DFT results

## AlGaSSe2 [Cc, No. 9]
MS2 results
remark: doubtful: it includes the strain energy of another functional's geometry
E_form: -0.83 eV atom⁻¹

## Cd3SeTe2 [Cm, No. 8]
HISS results
theoretical largest eigenvalue gap in the neighborhood of the Fermi level: 1.730 eV
theoretical occupied-unoccupied gap: 1.730 eV

## Ba2Ag2Se3 [P-1], neutral Ag-on-Se antisite (4-fold site), 28-atom cell
optB88-vdW results
remark: doubtful: the moment doesn't fit the electron count, so bands are partly filled on this k-mesh
total magnetization of the cell: 0.686 μB
largest on-site spin moment: 0.138 μB

## INbO2, Br(I) in a sheet, 12.5% Br
hybrid DFT (HSE06) results
remark: doubtful
ionization potential: 6.45 eV